Calculated properties

When the TS of the protolysis RuF5(g) + H2O2(g) → Ru(OOH)F4(g) + HF(g) (quartet path) is calculated with ωB97X-V, the length of the breaking Ru–F bond is 2.18 Å, the Mayer bond order of the breaking Ru–F bond is 0.28, the length of the breaking H–O bond is 1.80 Å, the Mayer bond order of the breaking H–O bond is 0.07, the Ru-O distance (forming bond) is 2.91 Å and the Mayer bond order (MBO) of the Ru–O bond being formed is 0.11.